Calculated properties

formula, space group, theory, volume [Å³/atom]
Ni5Cu, P4/mmm, DFT-PBEsol, 10.5
LaPtGa3, I4mm, MACE-MPA-0 (machine-learned potential), 20.5
ordered Mg0.5Hg0.5S, Cm, DFT-PBEsol, 23.8
InGa3Al2N6, C2, DFT-r2SCAN, 11.7
Pb2Sn6Se7S, Cm, rev-vdW-DF2, 27.1
PbZn3SSe3, Pmm2, DFT-r2SCAN, 25.2
Hf2AlSi2, Immm, PET-OMat-S (machine-learned potential), 16.9
ordered Hf0.25Zr0.75S2, R-3m, r2SCAN+D3(BJ), 23.1
PdCu3Au, Cm, DFT-r2SCAN, 13.5
Li2SrSnSe4, I-42m, DFT-r2SCAN, 25.7
Sc2Zn2O5, P-3m1, r2SCAN+D3(BJ)-ATM, 11.3
Co2Rh3NiAl6, Immm, DFT-HSE06, 12.3